First-principles data

compound  symmetry  system  method  remark  result  measured
trigonal LiMn3S4F2  P-3m1  ε_[11-20] = -1%, uniaxial  rVV10  without LO-TO splitting  highest phonon wavenumber at q = 0 (without LO–TO splitting) 348 cm^-1  -
tetragonal SrMgScPt2  I-4m2  -  DFT-PBEsol  -  DOS within ~0.2 eV of E_F 0.442 states/eV per atom; VRH shear modulus G 29.51 GPa; Hill-averaged Young's modulus 79.14 GPa; elastic constant C11 106.5 GPa; elastic constant C12 62.27 GPa; elastic constant C13 69.15 GPa  -
Ag2Ga2SSe3  C2  +0.8% biaxial strain in the (001) plane  DFT-r2SCAN  -  volume per atom 24.0 A^3/atom  -
tetragonal ZrPdAg2  I4/mmm  -  SevenNet-l3i5 (machine-learned potential)  -  frequency of the lowest Γ-point optical mode (negative values denote imaginary frequencies) 80.75 cm^-1  -
monoclinic MgCdZnSeS2  C2  -  DFT (LDA)  doubtful: it includes the strain energy of another functional's geometry  alloy formation enthalpy from the Imm2 parent compounds MgCdZnS3 and MgCdZnSe3 0.963 meV atom⁻¹  -
tetragonal Ta4Nb7Mo  I4/mmm  -  DFT-PBEsol  -  bulk modulus B 198 GPa  -
trigonal KLaBaF6  P3  -  RS-DDH  -  calculated lowest direct bandgap 11.53 eV  -
SnGe2C  R3m  at 4 GPa  vdW-DF-cx  -  calculated energy gap 0.00 eV  -
tetragonal PtCo2Pd  P4mm  -  DFT-r2SCAN  doubtful: it relaxed to a cell whose proportions differ from the given one's by over 8%  elastic constant C12 109.1 GPa; elastic constant C13 186.2 GPa; elastic constant C33 269.4 GPa; elastic constant C44 108.2 GPa; maximum local spin moment 2.163 μ_B; Poisson's ratio (Voigt–Reuss–Hill average) 0.327  -
monoclinic TaVMo2  C2/m  -  optB88-vdW  -  DOS within ~0.2 eV of E_F 0.836 states/eV per atom; ⟨v_F⟩ 5.383 10⁵ m/s  -
KRb3In4Pb2Sn2  I4mm  -  DFT-PBEsol  doubtful  DOS within ~0.4 eV of E_F 0.268 states/eV per atom  -
trigonal ZrTaN2  P-3m1  -  optB88-vdW  -  volume per atom 11.7 A^3/atom  -
orthorhombic GeSi5  Cmc21  -  HSEsol  -  calculated energy gap 0.93 eV  -
tetragonal Cs2IrClBr5  I4mm  -  DFT-PBEsol  -  volume per atom 32.0 A^3/atom  -
orthorhombic CoGe  Pnma  (010) plane strained biaxially by -3%, remaining dimensions unchanged  PET-OMAD-S (machine-learned potential)  -  strain energy 28.96 meV atom⁻¹; mean biaxial stress (tension positive) -13.00 GPa  -
triclinic ordered HfSe2Br0.5Cl1.5  P1  -  HSE06+D3(BJ)  -  effective mass of electrons 0.95 m_e  -
triclinic MnSnF6  P-1  -  DFT-PBEsol  -  lattice parameter along the a axis 5.507 Å; b-axis lattice constant 5.510 Å; c-axis lattice parameter 5.671 Å; density 3.869 g cm⁻³; average distance from each atom to its closest neighbor 2.001 Å  MnSnF6 (LiSbF6 type, R-3): density 3.99 g/cm³ (from X-ray cell)
orthorhombic TaNbPd3  Cmcm  -  PET-OMAD-S (machine-learned potential)  -  formation energy -0.34 eV/atom  -
Zn7Se4S2Te  Cm  +5.4% shear strain between [001] and [010]  GLLB-SC  -  calculated energy gap 1.58 eV  -
orthorhombic Co4GaAl2Sn  Pmmm  -  AM05  -  DOS within ~0.4 eV of E_F 0.591 states/eV per atom; spin polarization ratio near the Fermi energy 11.59 %; maximum local spin moment 0.577 μ_B  -
tetragonal ordered Si0.1Ge0.9  I-4m2  ε_[110] = +0.8%, uniaxial  DFT-PBEsol  without LO-TO splitting  highest phonon wavenumber at q = 0 (without LO–TO splitting) 386 cm^-1  -
rhombohedral CdRhF6  R-3  -  DFT (LDA)  -  DOS within ~0.2 eV of E_F 0.852 states/eV per atom; spin polarization ratio near the Fermi energy -92.68 %; maximum local spin moment 0.654 μ_B  -
monoclinic ordered SnS0.25Te0.75  C2/m  -  DFT-PBEsol  -  calculated energy gap 0.00 eV  -
tetragonal TiNiIrSn  I-4m2  -  DFT-HSE06  -  magnetic moment per atom 0.25 Bohr magnetons per atom  -